Crystal  Space group  System  Theory  Result
FeTlF6  R-3  -  HSE06 with independent particles  Abbe number on HSE06's bands 34.7; electronic permittivity by independent particles on HSE06's bands 2.35; absorption coefficient at 193 nm on HSE06's bands 31.45 per μm
Al6Fe10B  P-31m  (21-30)-oriented surface  r2SCAN meta-GGA  surface energy 1.99 J/m2
ZrPbO4  I4_1/a  -  r²SCAN+rVV10  formation energy -2.38 eV/atom
HgSi8S  R3m  -  r²SCAN+rVV10  theoretical band gap 0.84 eV